Calculations on SrIrSi (No. 129) with r2SCAN+rVV10 yield a volume per atom of 24 Å^3/atom. With r2SCAN+rVV10, we obtain for Ca<sub>7</sub>LaN<sub>3</sub> (No. 156) a volume per atom of 27 Å^3/atom. Calculations on a random alloy of Bi2Te2Se0.733S0.267 (R-3m) with r2SCAN+rVV10 yield a volume per atom of 33 Å^3/atom. With r2SCAN+rVV10, we obtain for Ba<sub>6</sub>IrIn (No. 12) a volume per atom of 52 Å^3/atom. Calculations on BaSrZn<sub>3</sub> (No. 63) with r2SCAN+rVV10 yield a volume per atom of 29 Å^3/atom. Calculations on beta-NiB<sub>4</sub>O<sub>7</sub> with r2SCAN+U yield a volume per atom of 7 Å^3/atom. Calculations on a random alloy of Mn<sub>0.5</sub>Ga<sub>0.5</sub>Pd<sub>2</sub> (No. 62) with r2SCAN yield a volume per atom of 15 Å^3/atom. Calculations on RhSbS (No. 198) with r2SCAN yield a volume per atom of 19 Å^3/atom. With r2SCAN+U, we obtain for a random alloy of GdTi<sub>0.375</sub>Ga<sub>0.625</sub>O<sub>3</sub> (No. 62) a volume per atom of 11 Å^3/atom. With r2SCAN+rVV10, we obtain for Ca2Br3Cl (C2/m) a volume per atom of 31 Å^3/atom. With r2SCAN+rVV10, we obtain for CaInI2Br (P21/m) a volume per atom of 39 Å^3/atom. With r2SCAN, we obtain for a random alloy of V0.5Nb0.5B2 (P6/mmm) a volume per atom of 9 Å^3/atom. Calculations on Sr<sub>6</sub>RhPd (No. 12) with r2SCAN+rVV10 yield a volume per atom of 42 Å^3/atom. Calculations on a random alloy of Pt<sub>3</sub>Ge<sub>0.75</sub>Ga<sub>0.25</sub> (No. 140) with r2SCAN (remark: The cell didn't keep the structure that is given, since the atoms of one kind of site moved 0.19 Å together, so its values are those of a distorted form) yield a volume per atom of 15 Å^3/atom. With r2SCAN, we obtain for InAl<sub>3</sub>As<sub>4</sub> (No. 215) a volume per atom of 24 Å^3/atom. With r2SCAN+rVV10, we obtain for RbTmZnBr<sub>6</sub> (No. 149) a volume per atom of 34 Å^3/atom.